{"compound": "tetragonal Sc₂HfZn₃", "space_group": "P4/mmm, No. 123", "method": "r2SCAN meta-GGA", "DOS at the Fermi level [per eV per atom]": 0.65}
{"compound": "monoclinic Sr₄LaMn₅O₁₃", "space_group": "P2/m, No. 10", "method": "r2SCAN+U", "magnetic moment per atom [Bohr magnetons per atom]": 0.00}
{"compound": "monoclinic Ba₃TiNb₄O₁₅", "space_group": "Pc, No. 7", "method": "r2SCAN meta-GGA", "formation energy [eV atom⁻¹]": -3.17}
{"compound": "tetragonal Ca₂MgPd₅Zn₂", "space_group": "P4/mbm, No. 127", "method": "r2SCAN meta-GGA", "DOS at the Fermi level [per eV per atom]": 0.41}
{"compound": "tetragonal HfCrRh₁₄", "space_group": "P4/mmm, No. 123", "method": "r2SCAN meta-GGA", "mean Hf Bader volume [Å3]": 11.3, "mean Cr Bader volume [Å3]": 9.9, "mean Rh Bader volume [Å3]": 14.5}
{"compound": "orthorhombic Ba₂PdAs₃", "space_group": "Fmmm, No. 69", "method": "r2SCAN+rVV10", "formation energy [eV atom⁻¹]": -1.01}
{"compound": "Ti8Bi2Te", "space_group": "C2/m", "method": "r2SCAN meta-GGA", "volume magnetization μ0M [T]": 0.10, "spin polarization at the Fermi level [%]": 11}
{"compound": "orthorhombic ScOBr", "space_group": "Pmmn, No. 59", "method": "r2SCAN + spin-orbit coupling", "energy separation of the spin-split valence bands [meV]": 0.00, "valence-band linear Rashba/Dresselhaus spin-splitting coefficient [eV Å]": 0.00, "CB spin splitting [meV]": 0.00, "linear spin-splitting coefficient of the conduction band [eV Å]": 0.00}
{"compound": "orthorhombic BaNdSn₂S₆", "space_group": "Pmc2₁, No. 26", "method": "r2SCAN meta-GGA", "energy offset between the first and second valence bands [eV]": 0.00}
{"compound": "monoclinic Tl₂HfCl₄F₂", "space_group": "C2/m, No. 12", "method": "r2SCAN+rVV10", "energy offset between the first and second valence bands [eV]": 0.09}
{"compound": "monoclinic SrCa₃Ni₂", "space_group": "C2/m, No. 12", "method": "r2SCAN+rVV10", "elastic stiffness C46 [GPa]": -4.7}
{"compound": "tetragonal Ca₂MgPd₃As₄", "space_group": "P-4m2, No. 115", "method": "r2SCAN meta-GGA", "imaginary dielectric function ε2 (interband only) at 3 eV": 8.3, "imaginary dielectric function ε2 (interband only) at 5 eV": 7.3}
{"compound": "orthorhombic Mg₆Rh", "space_group": "Cmcm, No. 63", "method": "r2SCAN meta-GGA", "volume-specific absorption cross-section σ_abs/V of a small sphere in H₂O (400–700 nm) [μm²/μm³]": 15, "volume-specific absorption cross-section σ_abs/V of a small sphere in H₂O (700–1350 nm) [μm²/μm³]": 3.3}
{"compound": "orthorhombic Er₂(SO₄)₃", "space_group": "Pbcn, No. 60", "method": "HSE06 hybrid DFT", "remark": "4f levels left out", "calculated lowest direct bandgap [eV]": 7.82}
{"compound": "tetragonal Pt₃Al", "space_group": "P4/mbm, No. 127", "method": "r2SCAN meta-GGA", "resistivity–mean free path product along the worst axis [×10⁻¹⁶ Ω m²]": 18.8}
{"compound": "tetragonal YFeSi₃", "space_group": "I4mm, No. 107", "method": "r2SCAN meta-GGA", "dNN(Fe–Si) [angstrom]": 2.19, "dNN(Y–Si) [angstrom]": 2.93}